{"formula": "amorphous InGaZnO4 (a-InGaZnO4)", "case": "In atom (bonded to 5 O; 3.78 Å from the defect) at an O vacancy (charge 0; the missing O was bonded to 1 In and 2 Zn; nearest metals Zn at 1.9 Å, In at 1.9 Å, Zn at 2.3 Å, Ga at 2.8 Å and Ga at 3.0 Å)", "xc": "HSE06 on r2SCAN geometries", "remark": "such values missed their lab check, which had only other elements; a learned potential made the glass", "¹¹⁵In C_Q [MHz]": 227}